Formula; Space group; Functional; Reflectivity (450 nm) [%]; Reflectivity (550 nm) [%]; Reflectivity (633 nm) [%]; Reflectivity (650 nm) [%]
Ag6Al2Mg; P4_2/mnm; r2SCAN meta-GGA; 66; 68; 67; 67
AgPbY; P-62m; r2SCAN meta-GGA; 56; 52; 50; 49